* As vacancy with added F near the interface of Al2O3 on cation-terminated In0.5Ga0.5As(001), 4.9 Å deep in In0.5Ga0.5As, from interface 1 at its cation-terminated top (001) face bordering Al2O3: HISS (remark: one site in one model; a metastable level in HSE06; includes a wider rearrangement of the stack; the same calculation in HSE06 missed its lab check) transition level above valence band of In0.5Ga0.5As (+1/0) 0.47 eV